Q: What does r2SCAN meta-GGA give for La on Ti's site in amorphous TiB2 (mean over sites) (remark: not checked against measurements; a learned potential made the glass; sites were chosen for an easy hop of the host's atom)?
A: The migration energy for exchange with a neighbouring Ti vacancy is 0.68 eV.

Q: What does PBEsol on r²SCAN geometries give for P substituting for Ti in amorphous Ti47N33O20 (average over sites) (remark: not checked against measurements; a learned potential made the glass; sites were chosen for an easy hop of the host's atom)?
A: The migration energy for exchange with a neighbouring Ti vacancy is 1.05 eV.

Q: What does RPBE on r²SCAN geometries give for B substituting for Ti in amorphous TiB2 (average over sites) (remark: not checked against measurements; a learned potential made the glass; some hops don't start from their lowest state; some hops end in hardly any well; sites were chosen for an easy hop of the host's atom)?
A: The migration energy for exchange with a neighbouring Ti vacancy is 0.72 eV.

Task: estimate the PBEsol on r²SCAN geometries result for Pd substituting for Ti in amorphous Ti47N33O20 (average over sites) (remark: not checked against measurements; a learned potential made the glass; other atoms move most in some hops; sites were chosen for an easy hop of the host's atom).
Answer: migration energy for exchange with a neighbouring Ti vacancy 0.45 eV

Q: What does RPBE on r²SCAN geometries give for Pd substituting for Ti in amorphous TiSi (average over sites) (remark: not checked against measurements; a learned potential made the glass; other atoms move most in some hops; sites were chosen for an easy hop of the host's atom)?
A: The migration energy for exchange with a neighbouring Ti vacancy is 0.30 eV.